Mg2ZnP2 (space group P3m1)
functional: r2SCAN+rVV10
volumetric mass density: 3.22 g cm⁻³
signed distance to the hull of all other phases (positive above): 12 meV per atom
E_coh: 3.12 eV/atom

cubic CsSnBr3
functional: r2SCAN meta-GGA
volumetric mass density: 4.13 g cm⁻³
signed distance to the hull of all other phases (positive above): -2 meV per atom
E_coh: 2.94 eV/atom

Rb9K28Cl37 (space group P-4m2)
functional: r2SCAN+rVV10
volumetric mass density: 2.04 g cm⁻³
signed distance to the hull of all other phases (positive above): 50 meV per atom
E_coh: 3.34 eV/atom

KPt2S3 (space group R-3m)
functional: r2SCAN meta-GGA
volumetric mass density: 6.27 g cm⁻³
signed distance to the hull of all other phases (positive above): -50 meV per atom
E_coh: 4.32 eV/atom
experiment: KPt2S3 (phase not stated): density = 6.44 g/cm³ (288 K)

Na3Ru2P2 (space group I4/mmm)
functional: r2SCAN meta-GGA
volumetric mass density: 3.73 g cm⁻³
signed distance to the hull of all other phases (positive above): -27 meV per atom
E_coh: 3.77 eV/atom
DOS at EF: 0.47 per eV per atom

Ba3MoB2O9 (space group P1)
functional: r2SCAN meta-GGA
volumetric mass density: 4.95 g cm⁻³
signed distance to the hull of all other phases (positive above): 45 meV per atom
E_coh: 6.16 eV/atom

GdRh2Si2 (space group I4/mmm)
functional: r2SCAN+rVV10
volumetric mass density: 8.54 g cm⁻³
signed distance to the hull of all other phases (positive above): -102 meV per atom
E_coh: 6.29 eV/atom
DOS at EF: 0.24 per eV per atom

YCo4As3 (space group P4/mmm)
functional: GGA-PBE
volumetric mass density: 7.73 g cm⁻³
E_coh: 4.61 eV/atom
DOS at EF: 0.85 per eV per atom

Ta3MoCN3 (space group Imm2)
functional: r2SCAN+rVV10
volumetric mass density: 13.54 g cm⁻³
signed distance to the hull of all other phases (positive above): 30 meV per atom
E_coh: 7.73 eV/atom
DOS at EF: 0.04 per eV per atom

VTcO4 (space group I41md)
functional: r2SCAN meta-GGA
volumetric mass density: 5.66 g cm⁻³
signed distance to the hull of all other phases (positive above): 6 meV per atom
E_coh: 5.86 eV/atom

Fe4CrO8 (space group C2/m)
functional: r2SCAN+U
volumetric mass density: 4.73 g cm⁻³
signed distance to the hull of all other phases (positive above): 106 meV per atom

FeVO3(OH) (space group Cc)
functional: r2SCAN+U
volumetric mass density: 4.47 g cm⁻³

Mn2CrO6 (space group Cm)
functional: r2SCAN+U
volumetric mass density: 4.85 g cm⁻³
signed distance to the hull of all other phases (positive above): 35 meV per atom

KInO2 (space group R-3m)
functional: r2SCAN meta-GGA
volumetric mass density: 5.33 g cm⁻³
signed distance to the hull of all other phases (positive above): -117 meV per atom
E_coh: 4.05 eV/atom

ilmenite-type LiTaO3 (space group R-3)
functional: r2SCAN meta-GGA
volumetric mass density: 7.00 g cm⁻³
signed distance to the hull of all other phases (positive above): 52 meV per atom
E_coh: 6.48 eV/atom
experiment: LiTaO3 (trigonal (3m), R3c): density = 7.46 g/cm³ (single crystal)

Dy2PdPt3In2 (space group P-4m2)
functional: GGA-PBE
volumetric mass density: 13.14 g cm⁻³
DOS at EF: 0.46 per eV per atom